According to r2SCAN with independent particles and HSE06's gap, at 589 nm, Hf5Ca2O12 [P-1] has a birefringence at 589 nm, if that lies below the direct gap of 0.055 and a refractive index at 589 nm, if that lies below the direct gap of 2.01.

According to r2SCAN+rVV10 with independent particles and HSE06's gap, at 589 nm, InSbO4 [Cmmm] has a birefringence at 589 nm, if that lies below the direct gap of 0.101 and a refractive index at 589 nm, if that lies below the direct gap of 2.00.